Calculated properties

Compound & Space group & Case & Method & Formation energy of a 5 nm particle, from slabs that a learned potential relaxed and DFT didn't [eV per atom] \\
\hline
LiGdOSe & P4/nmm & face: (0 0 1) & r²SCAN, with faces that a learned potential relaxed and DFT didn't & -2.487 \\
monoclinic Zn$_{2}$BaF$_{6}$ & C2/m, no. 12 & - & r²SCAN, with faces that a learned potential relaxed and DFT didn't & -3.035 \\
trigonal ZrNa$_{2}$As$_{2}$ & P$\bar{3}$m1, no. 164 & face: (0 0 1) & r²SCAN, with faces that a learned potential relaxed and DFT didn't & -0.715 \\
rhombohedral Ca$_{2}$PI & R$\bar{3}$m, no. 166 & - & r²SCAN+rVV10, with faces that a learned potential relaxed and DFT didn't & -1.515 \\
tetragonal Ti$_{2}$NdRbO$_{6}$ & P4/mmm, no. 123 & - & r²SCAN, with faces that a learned potential relaxed and DFT didn't & -3.169 \\
Pr4Zn2P2O5 & R-3m & - & r²SCAN, with faces that a learned potential relaxed and DFT didn't & -2.409 \\
orthorhombic MgEuF$_{4}$ & Cmc2$_{1}$, no. 36 & - & r²SCAN, with faces that a learned potential relaxed and DFT didn't & -3.866 \\
TlCaF3 & R3c & - & r²SCAN, with faces that a learned potential relaxed and DFT didn't & -3.196 \\